DFT results

Within optB88-vdW//rev-vdW-DF2, the transformation of surface-bound Ta(NH2)I3 into surface-bound Ta(HI)(NH)I2 on the nitrogen-terminated (10-11) face of epsilon-TaN (remark: the same calculation in rev-vdW-DF2 missed its lab check; the barrier may be far too high, as the path may not begin at the reactant's lowest pose; only an estimate, as no saddle converged) is found to have a forward barrier E_a,fwd, referenced to the adsorbed reactant of 1.78 eV.
the aqueous cleavage of the Si-N bond of Si(OH)3-NH2 (a cluster model of silicon nitride) by F⁻ with NH4⁺ (3 further explicit waters, etchant at 1 mol/L, its parts already together, associative path) was studied in ωB97M-V/C-PCM//B3LYP-D4 (remark: this method missed its lab check; ωB97M-V's Si-N barriers are far below those from measured etch rates), where its effective activation Gibbs energy at 25 °C (maximum rise above the lowest preceding minimum, reactants included) equals 50.5 kJ/mol and its log₁₀(k_TST/s⁻¹) per bond (25 °C, [preassociated etchant] = 1 M) equals 3.9.